Task: estimate the rVV10 result for ZrHfSe4 (C2/m) (remark: without LO-TO splitting).
Answer: highest phonon wavenumber at q = 0 (without LO–TO splitting) 225 cm⁻¹

Q: What does DFT (LDA) give for AgAsSnS4 (Imma)?
A: The average volume per atom is 21 Å^3/atom.

Q: What does TPSSh give for MgCu2SnTe4 (I-42m)?
A: The theoretical VBM–CBM gap is 0.7 eV.

Q: What does DFT-PBEsol give for Ag4TeS7 (P1) (biaxial ε∥ = +3.6%, (001) plane) (remark: doubtful)?
A: The mean high-frequency relative permittivity is 9.553 and the isotropically averaged refractive index n(λ → ∞) is 3.091.